Pt2Pd7(11-20) surface in P-31m, trigonal, d_slab = 4.8 Å | MACE-MPA-0 (machine-learned potential) | surface energy: 1.59 J/m²
SrRhZn(1 0 0) surface in P4/nmm, tetragonal, d_slab = 9.0 Å | r2SCAN | surface energy: 0.90 J/m²
BeHgS2(1 1 0) surface in I-42d, tetragonal, d_slab = 5.8 Å | MACE-MPA-0+D3(BJ) (machine-learned potential) | surface energy: 0.63 J/m²
Sr3In2Sn2(1 0 0) surface in Immm, orthorhombic, d_slab = 11.4 Å | SG4 (remark: doubtful: it includes the strain energy of another functional's geometry) | surface energy: 0.82 J/m²
K4PdAs2(0001) surface in R-3m, rhombohedral, d_slab = 9.2 Å | r2SCAN | surface energy: 0.17 J/m²
La2LuScO6(11-20) surface in P-6m2, hexagonal, d_slab = 7.5 Å | PBEsol | surface energy: 0.99 J/m²
K2MgGeS4(1 0 0) surface in I-42m, tetragonal, d_slab = 3.8 Å | mBEEF (remark: doubtful: it includes the strain energy of another functional's geometry) | surface energy: 0.26 J/m²
AuSn2Sb in R3m, (11-20) surface, 6.2 Å film | PBEsol+D3(BJ) (remark: doubtful: it includes the strain energy of another functional's geometry) | surface energy: 0.92 J/m²
Cs2IrCl4Br2(1 0 0) surface in I4/mmm, tetragonal, d_slab = 3.7 Å | LDA (remark: doubtful: it includes the strain energy of another functional's geometry) | surface energy: 0.23 J/m²
MnCo5(1 0 1) surface in P4/mmm, tetragonal, d_slab = 4.7 Å | HSE06 (remark: doubtful: it includes the strain energy of another functional's geometry) | surface energy: 1.60 J/m²
Ti3NbFe2(1 1 0) surface in P4/mmm, tetragonal, d_slab = 10.4 Å | HSE06 (remark: doubtful: it includes the strain energy of another functional's geometry) | surface energy: 2.67 J/m²
Pd3CuGa2(1 1 0) surface in P4/mmm, tetragonal, d_slab = 6.6 Å | TM (remark: doubtful: it includes the strain energy of another functional's geometry) | surface energy: 1.37 J/m²
ordered Mg0.25Hg0.75Te(11-20) surface in R3m, rhombohedral, d_slab = 9.2 Å | r2SCAN | surface energy: 0.19 J/m²
Ba2Bi2O2Te3(0 1 0) surface in C2/m, monoclinic, d_slab = 8.7 Å | HSE06 (remark: doubtful: it includes the strain energy of another functional's geometry) | surface energy: 0.40 J/m²
BaMg2Bi2(1 0 1) surface in I4/mmm, tetragonal, d_slab = 13.2 Å | PBEsol | surface energy: 0.53 J/m²
MgNbRuAl(1 1 0) surface in F-43m, cubic, d_slab = 17.7 Å | PET-MAD-S 1.6 (machine-learned potential) | surface energy: 1.65 J/m²
PtAu3(1 0 0) surface in I4/mmm, tetragonal, d_slab = 8.2 Å | PET-OMAD-S (machine-learned potential) | surface energy: 1.43 J/m²
LiMoOsAl(1 1 0) surface in F-43m, cubic, d_slab = 6.4 Å | HSE06 (remark: doubtful: it includes the strain energy of another functional's geometry) | surface energy: 2.65 J/m²
Rb2SrSnTe4(0 0 1) surface in I-42m, tetragonal, d_slab = 8.0 Å | PBEsol+D3(BJ) (remark: doubtful: it includes the strain energy of another functional's geometry) | surface energy: 0.70 J/m²
BaOsF6(11-20) surface in R-3m, rhombohedral, d_slab = 7.5 Å | SevenNet-l3i5+D3(BJ) (machine-learned potential) | surface energy: 0.34 J/m²
NiAgAl3(11-20) surface in R3m, rhombohedral, d_slab = 5.7 Å | r2SCAN | surface energy: 1.19 J/m²
V3Mo2Cr4 in P-3m1, (10-10) surface, 7.2 Å film | HSE06 (remark: doubtful: it includes the strain energy of another functional's geometry) | surface energy: 3.58 J/m²
Zr2Ni2In(1 0 0) surface in Cmmm, orthorhombic, d_slab = 7.8 Å | HSE06 (remark: doubtful: it includes the strain energy of another functional's geometry) | surface energy: 1.90 J/m²
VWSn(1 0 1) surface in I4/mmm, tetragonal, d_slab = 9.4 Å | r2SCAN | surface energy: 2.15 J/m²